Nb5Bi (C2/m, no. 12)
functional: TASK
density of states within about 0.4 eV of the Fermi level: 0.693 states/eV per atom

Hf2Ta3 (C2/m, no. 12), (001) face, t_film = 11.6 Å
functional: HSE06 hybrid DFT
remark: doubtful: it includes the strain energy of another functional's geometry
surface energy: 2.25 J/m²